Calculated properties

We ran TASK on N replacing O near the amorphous SiO2/amorphous InGaZnO4 interface (structural model 2) (distance from interface 1 into the amorphous InGaZnO4: 3.5 Å) (remark: one site in one model; one charge is only metastable; the defect moves or rebonds away from this site; includes a wider rearrangement of the stack; an unsure charge correction; the same calculation in HSE06 missed its lab check) and found that its (+6/+5) charge transition level above the VBM of amorphous InGaZnO4 is -2.99 eV.